Simulation summary

| Crystal | Space group | Case | Functional | Result |
|---|---|---|---|---|
| Ga2SeS | P63mc | neutral Se-on-Ga antisite (next to 1 Ga and 3 Se), under -1.5% of biaxial strain in the (0001) plane, 32-atom cell, from the pure elements | PET-OMat-S+D3(BJ) (machine-learned potential) | formation enthalpy 2.22 eV |
| GaAl3PAs3 | R3m | (11-20) slab, 6.0-Å-thick slab | PET-OMAD-S (machine-learned potential) | surface formation energy 0.83 J m-2 |